DFT results

- Si5C7 (space group Amm2): rev-vdW-DF2 lattice parameter a 6.840 Å, unit-cell parameter b 2.837 Å, c 16.36 Å, density 2.349 g/cm3, avg. NN distance rNN 1.669 Å, minimum first-shell distance around C 1.437 Å
- CuS (space group #131), +1.5% [110] uniaxial strain: r²SCAN average Poisson strain -0.759 %
- zinc blende AlAs (space group #216), +2% (111) biaxial strain, out-of-plane dimension fixed: HSE06@PBE theoretical electronic band gap 2.09 eV [lab value: unstrained AlAs (zincblende, F-43m): band gap = 2.13 eV (300 K)]
- GeSi2N4 (space group Imma), -1.6% biaxial strain in the (001) plane: PBE+D3 theoretical electronic band gap 1.78 eV
- orthorhombic MnAl6: PET-OMat-S (machine-learned potential) average volume per atom 15.3 A^3/atom
- ordered InGa0.5Al0.5O3 (space group #187), (11-20) plane strained biaxially by -1%: HSE06@PBE theoretical lowest direct bandgap 3.859 eV
- cubic diamond (C), +3% [001] uniaxial strain: GW (G0W0@PBE) theoretical electronic band gap 5.05 eV [lab value: unstrained C (diamond, Fd-3m): band gap = 5.6 eV]
- rutile CrO2 (space group P42/mnm), +0.5% uniaxial strain along [001]: LDA theoretical electronic band gap 0.00 eV
- ordered CsNbI1.5Br1.5 (space group #38), (001) plane strained biaxially by +0.5%: LDA distance from Br to its farthest first-shell neighbor 2.743 Å, strain component in the direction normal to (001) -0.475 %
- ordered GeS0.25Se0.25Te0.5 (space group #12): LDA average volume per atom 22.4 A^3/atom
- KCO2 (space group #55), +3% [010]/[001] shear strain: PBE theoretical lowest direct bandgap 2.787 eV
- GeZrO3 (space group #87), pressure: 0.5 GPa: rev-vdW-DF2 average electron effective mass 0.45 m₀
- CoCrGe2 (space group #4), -1% [001] uniaxial strain: vdW-DF2 theoretical electronic band gap 0.00 eV
- PtAg4 (space group #229), in the PtHg4 lattice: PBEsol density of states N(E) averaged over approximately EF ± 0.2 eV 0.285 states/eV per atom
- ScB2N3 (space group Cmcm), at 4 GPa: rev-vdW-DF2 average electron effective mass 0.61 m₀
- NaLaHf2O6 (space group #121), +2% (110) biaxial strain, out-of-plane dimension fixed: r²SCAN avg. NN distance rNN 2.184 Å, minimum first-shell distance around O 2.068 Å, distance from O to its farthest first-shell neighbor 2.110 Å
- L10 ZnPd (space group #123): PBE density of states N(E) averaged over approximately EF ± 0.2 eV 0.222 states/eV per atom, average Fermi velocity 10.54 10⁵ m/s, directionally averaged bare plasma frequency 7.038 eV, bare in-plane plasma frequency ωp,ab 6.042 eV, ħω_p,c 8.695 eV, direction-averaged ρλ 11.44 10⁻¹⁶ Ω m²
- ordered Ga0.5Al0.5N (space group #156), P3m1-ordered, unlike-pair fraction 12%: LDA (remark: doubtful: it includes the strain energy of another functional's geometry) relative energy taking the P3m1 atomic ordering with 25% unlike-species pairs as zero -0.760 meV atom⁻¹
- Sc3V3Bi2 (space group #38): PBE (remark: doubtful) distance from Sc to its farthest first-shell neighbor 3.245 Å
- GePb3C4 (space group #160): SCAN (remark: doubtful: it includes the strain energy of another functional's geometry) formation enthalpy 1.32 eV per atom
- Sn2PbSi (space group #25), (001) plane strained biaxially by -0.75%: PBE lattice parameter a 4.487 Å, unit-cell parameter b 4.553 Å, c 6.584 Å, density 5.836 g/cm3, avg. NN distance rNN 2.740 Å, minimum first-shell distance around Si 2.682 Å
- TiSiO4 (space group P2), -1% biaxial strain in the (001) plane: r²SCAN (remark: doubtful) hole effective mass (harmonic mean over directions) 2.274 m₀
- TiWCN (space group #160): PW91 density of states N(E) averaged over approximately EF ± 0.2 eV 0.349 states/eV per atom, average Fermi velocity 5.966 10⁵ m/s, Voigt–Reuss–Hill shear modulus 167.1 GPa, Young's modulus (Voigt–Reuss–Hill average) 421.8 GPa, C11 530.2 GPa, C12 165.4 GPa
- SnPtS4 (space group #164), (0001) plane strained biaxially by +1%: PET-OMAD-S+D3(BJ) (machine-learned potential) (remark: doubtful: it relaxed to a cell whose proportions differ from the given one's by over 8%) E_strain 1.658 meV atom⁻¹, ⟨σ∥⟩ (tension positive) 1.466 GPa